DFT results

crystal	symmetry	theory	enthalpy of formation [eV atom⁻¹]
KMn2PdBr8	#2	r²SCAN+U+rVV10	-1.0
Sc2Mg3Ag2	#12	r²SCAN	-0.1
BaSrMgCl6	#163	r²SCAN+rVV10	-2.6
NdNiAl4	Cmcm	r²SCAN	-0.6
Zr3Ir6Si5	#59	r²SCAN	-1.0
KCuCrSe3	P21/m	r²SCAN	-0.8
CrNi14Al	#123	r²SCAN	-0.1
YNi3Ga2	#191	r²SCAN	-0.6
La4Sb2AsN2	#12	r²SCAN+rVV10	-1.4
ordered Sr0.5Ca0.5Cu	#38	r²SCAN	-0.1
Rb2BrCl	R-3m	r²SCAN+rVV10	-2.1
Y5Ga3	#193	r²SCAN	-0.6